## YMnAl2 (Cmcm)
r²SCAN results
electrons per atom (filled shells, Y 4d): 2.2
band centre from the Fermi level (filled shells, Y 4d): -1.89 eV
electrons per atom (filled shells, Mn 3d): 5.6
band centre from the Fermi level (filled shells, Mn 3d): -2.85 eV
electrons per atom (filled shells, Al 3p): 2.4
band centre from the Fermi level (filled shells, Al 3p): -2.45 eV

## IrTe2Br (R3m)
r²SCAN+rVV10 results
electrons per atom (filled shells, Br 4p): 5.3
band centre from the valence band top (filled shells, Br 4p): -2.85 eV

## ordered Ta$_{0.75}$Nb$_{0.25}$Mn (Pmmm, no. 47)
r²SCAN results
electrons per atom (filled shells, Ta 5d): 4.0
band centre from the Fermi level (filled shells, Ta 5d): -2.83 eV
electrons per atom (filled shells, Nb 4d): 4.3
band centre from the Fermi level (filled shells, Nb 4d): -2.80 eV
electrons per atom (filled shells, Mn 3d): 6.0
band centre from the Fermi level (filled shells, Mn 3d): -1.91 eV

## Cu$_{3}$La$_{2}$RhSn$_{4}$ (P$\bar{4}$m2, no. 115)
r²SCAN results
electrons per atom (filled shells, La 5d): 2.2
band centre from the Fermi level (filled shells, La 5d): -2.29 eV
electrons per atom (filled shells, La 4f): 0.2
band centre from the Fermi level (filled shells, La 4f): -1.65 eV
electrons per atom (filled shells, Rh 4d): 8.5
band centre from the Fermi level (filled shells, Rh 4d): -2.20 eV

## TlCuSbBr6 (C2)
r²SCAN+U+rVV10 results
electrons per atom (filled shells, Tl 6s): 1.9
band centre from the valence band top (filled shells, Tl 6s): -3.73 eV
electrons per atom (filled shells, Tl 6p): 0.8
electrons per atom (filled shells, Cu 3d): 9.5
band centre from the valence band top (filled shells, Cu 3d): -3.71 eV
electrons per atom (filled shells, Sb 5s): 2.0

## Br$_{8}$CsCuIn$_{2}$ (R$\bar{3}$, no. 148)
r²SCAN+rVV10 results
electrons per atom (filled shells, Cs 5p): 6.0
band centre from the valence band top (filled shells, Cs 5p): -8.26 eV
electrons per atom (filled shells, Cu 3d): 9.9
band centre from the valence band top (filled shells, Cu 3d): -0.58 eV
electrons per atom (filled shells, In 5s): 0.9
band centre from the valence band top (filled shells, In 5s): -7.35 eV

## ordered Sr$_{0.5}$Ca$_{3.5}$Mn$_{3}$TiO$_{12}$ (Amm2, no. 38)
r²SCAN+U results
electrons per atom (filled shells, Mn 3d): 4.8
band centre from the valence band top (filled shells, Mn 3d): -4.08 eV
electrons per atom (filled shells, Ti 3d): 2.0
band centre from the valence band top (filled shells, Ti 3d): -3.35 eV
electrons per atom (filled shells, O 2p): 5.1
band centre from the valence band top (filled shells, O 2p): -2.36 eV

## CrTe$_{4}$V$_{2}$ (C2/m, no. 12)
r²SCAN results
electrons per atom (filled shells, Cr 3d): 4.9
band centre from the Fermi level (filled shells, Cr 3d): -2.21 eV
electrons per atom (filled shells, V 3d): 3.8
band centre from the Fermi level (filled shells, V 3d): -1.63 eV
electrons per atom (filled shells, Te 5s): 1.8
band centre from the Fermi level (filled shells, Te 5s): -11.52 eV

## SrPtSn2Ge (I4mm)
r²SCAN results
electrons per atom (filled shells, Pt 5d): 9.1
band centre from the Fermi level (filled shells, Pt 5d): -3.93 eV
electrons per atom (filled shells, Sn 5s): 1.5
band centre from the Fermi level (filled shells, Sn 5s): -7.35 eV
electrons per atom (filled shells, Sn 5p): 2.7
band centre from the Fermi level (filled shells, Sn 5p): -3.50 eV

## C$_{9}$H$_{6}$Cl$_{4}$N$_{4}$O$_{2}$ (P$\bar{1}$, no. 2)
r²SCAN+rVV10 results
electrons per atom (filled shells, N 2p): 3.8
band centre from the valence band top (filled shells, N 2p): -5.69 eV
electrons per atom (filled shells, Cl 3p): 5.0
band centre from the valence band top (filled shells, Cl 3p): -4.41 eV

## ScAgGa2 (P4/mmm)
r²SCAN results
electrons per atom (filled shells, Sc 3d): 2.0
band centre from the Fermi level (filled shells, Sc 3d): -1.79 eV
electrons per atom (filled shells, Ag 4d): 9.7
band centre from the Fermi level (filled shells, Ag 4d): -5.23 eV
electrons per atom (filled shells, Ga 4s): 1.2
band centre from the Fermi level (filled shells, Ga 4s): -6.14 eV

## Nd2GeCl2 (P-3m1)
r²SCAN+rVV10 results
electrons per atom (filled shells, Nd 5d): 1.9
electrons per atom (filled shells, Ge 4s): 1.4
band centre from the valence band top (filled shells, Ge 4s): -7.43 eV
electrons per atom (filled shells, Ge 4p): 3.2
band centre from the valence band top (filled shells, Ge 4p): -1.06 eV
electrons per atom (filled shells, Cl 3p): 5.4